We ran r²SCAN+rVV10//rev-vdW-DF2 on surface decomposition of SiH₂CH₃* to SiHCH₃* + H* on the Si termination of tetragonal-phase WSi₂(112) (remark: not checked against measurements) and found that its ΔE of reaction with adsorbates at infinite separation is -0.54 eV.

When the reaction [C7H17NO2Si]H* + Hf(NMe2)4 → [C7H17NO2Si]Hf(NMe2)3* + HNMe2 (Hf(NMe2)4 = tetrakis(dimethylamido)hafnium) at a full inhibitor layer of (3-aminopropyl)triethoxysilane (bound by APTES + H* → SiC7H18NO2* + C2H6O; 1.4 per nm²) on amorphous SiO2 with 4.1 OH per nm² (1.45 nm² cell) is calculated with HSE06-D3(BJ)//r²SCAN+rVV10 (remark: not checked against measurements; one patch of a glass that a learned potential made; the slab has a lower form), the ΔE_rxn (separated reactants → adsorbed products) is -1.05 eV and the overall reaction energy, separated reactants to separated products is -0.36 eV.

When the conversion of adsorbed Ni(CH₂CHCH₂)₂ and adsorbed hydrogen into adsorbed Ni(CH₂CHCH₂) and adsorbed CH₃CHCH₂ on Ni/Si-terminated NiSi(111) is calculated with r²SCAN+rVV10//rev-vdW-DF2 (remark: this method puts whole depositions too far uphill), the ΔE of reaction with adsorbates at infinite separation is -1.10 eV.

We ran optB88-vdW//rev-vdW-DF2 on the elementary step CH₃CH* → CH₃C* + H* at the Al/Ir-terminated (110) surface of IrAl (remark: not checked against measurements) and found that its ΔE of reaction with adsorbates at infinite separation is -0.43 eV.

We ran RPBE//rev-vdW-DF2 on HF(ads) → F(ads) + H(ads) on Rh(111) with 13.9 F atoms per nm² preadsorbed (supercell area of 1.01 nm²) (remark: not checked against measurements; an adsorbed state may be short-lived; an adsorbed atom has sunk below the surface; the products may have a lower form, or attract) and found that its ΔE of reaction with adsorbates at infinite separation is 2.38 eV.

We ran r²SCAN+rVV10//rev-vdW-DF2 on the reaction Al(N(CH3)2)(CH3)2* → Al(CH3)2* + N(CH3)2* on Mo(111) (remark: this method puts whole depositions too far uphill) and found that its ΔE of reaction with adsorbates at infinite separation is 0.12 eV.

We ran optB88-vdW//rev-vdW-DF2 on the reaction Al(CH3CH(CH2)CH3)3Cl* + TiCl3* → Al(CH3CH(CH2)CH3)2Cl* + Ti(CH3CH(CH2)CH3)Cl3* on Al-terminated Al3Ti(110) (remark: this method puts whole depositions too far uphill) and found that its ΔE of reaction with adsorbates at infinite separation is -0.47 eV.

When the elementary step CHOH* → HCO* + H* at the Al/Sc-terminated (111) surface of Al₃Sc is calculated with rev-vdW-DF2 (remark: not checked against measurements), the ΔE of reaction with adsorbates at infinite separation is -0.63 eV.